## O at the asymmetric 35.4° grain boundary (1 -4 1)/(-11 -4 5) (Σ27) in fcc Cu, lowest arrangement found, 4.92 solute atoms per nm²
RPBE results
remark: not checked against measurements; the solute changed the boundary's structure; a lower structure may exist
average segregation energy per solute atom (reference: most stable site in bulk Cu, negative if bound): -1.16 eV